CdNi(SO₄)₂ (P3̄m1)
functional: r2SCAN+U shifted to the HSE06 gap
static index of refraction (electronic only): 1.70
high-frequency dielectric constant: 2.87
refractive index at a wavelength of 589 nm: 1.71
long-wavelength birefringence: 0.026
birefringence at a wavelength of 589 nm: 0.028
Abbe coefficient: 61

Rb3KAu6S5 (P31m)
functional: r2SCAN+rVV10 shifted to the HSE06 gap
static index of refraction (electronic only): 2.23
high-frequency dielectric constant: 4.97
refractive index at a wavelength of 589 nm: 2.35
long-wavelength birefringence: 0.172
birefringence at a wavelength of 589 nm: 0.207
Abbe coefficient: 13

BaZnAsF (P4/nmm)
functional: r2SCAN shifted to the HSE06 gap
static index of refraction (electronic only): 2.68
high-frequency dielectric constant: 7.16
refractive index at a wavelength of 589 nm: 2.98
long-wavelength birefringence: 0.267
birefringence at a wavelength of 589 nm: 0.437
photon energy at which the direct absorption coefficient reaches 1 μm⁻¹: 2.58 eV

Sb₂Se₃ (P2₁/c)
functional: r2SCAN+rVV10 shifted to the HSE06 gap
static index of refraction (electronic only): 3.33
high-frequency dielectric constant: 11.1
refractive index at a wavelength of 589 nm: 4.14
long-wavelength birefringence: 0.384
birefringence at a wavelength of 589 nm: 0.609
photon energy at which the direct absorption coefficient reaches 1 μm⁻¹: 1.80 eV
lab value: Sb2Se3 (Sb2S3 type, Pnma): electronic permittivity = 15.1 (single crystal, along c, 300 K, infrared reflectivity); Sb2Se3 (amorphous): refractive index = 3.66 (at 800 nm, ellipsometry)